ωB97M-V with measured sublimation enthalpies gives the reaction MoH2(EtCp)2(g) + 7 HCHO(g) → Mo(s) + 7 C2H2(g) + 7 CO(g) + 10 H2(g) (remark: this method missed its lab check) a ΔH$_{rxn}$(298 K) of 15.56 eV.
rev-vdW-DF2//r2SCAN+rVV10 gives the reaction Al(PMe3)* + PMe3(g) → Al(PMe3)2* at a top Al atom (originally bonded to 2 O and 2 F) on amorphous Al2O3 with 7.2 F per nm² (1.11 nm² cell) (remark: not checked against measurements; a state may be metastable; crowded by its periodic images; one patch of a glass that a learned potential made; the surface is metastable, as it has a lower form) a ligand uptake energy (negative = exothermic) of -0.19 eV.